r2SCAN gives zinc-blende CdS [F-43m] a nearest neighbours (Cd–S) of 2.55 Å.
r2SCAN predicts that EuSn [Cmcm] has a nearest neighbours (Sn–Sn) of 2.94 Å and a nearest neighbours (Eu–Sn) of 3.35 Å.
r2SCAN predicts that hexagonal La2O2S has a nearest neighbours (La–O) of 2.42 Å and a nearest neighbours (La–S) of 3.05 Å.
r2SCAN+rVV10 gives NiAlTe [R3m] a nearest neighbours (Ni–Al) of 2.40 Å and a nearest neighbours (Ni–Te) of 2.56 Å.
r2SCAN+U predicts that CaTi4O8 [P-1] has a nearest neighbours (Ti–O) of 1.87 Å and a nearest neighbours (Ca–O) of 2.37 Å.
r2SCAN+rVV10 gives Ag2SnTeS2 [Imm2] a nearest neighbours (Sn–S) of 2.39 Å, a nearest neighbours (Ag–S) of 2.52 Å and a nearest neighbours (Sn–Te) of 2.81 Å.
r2SCAN gives BaTa6O16 [Amm2] a nearest neighbours (Ta–O) of 1.88 Å and a nearest neighbours (Ba–O) of 2.68 Å.
r2SCAN gives Sc2SbS [Pnma] a nearest neighbours (Sc–S) of 2.53 Å and a nearest neighbours (Sc–Sb) of 2.95 Å.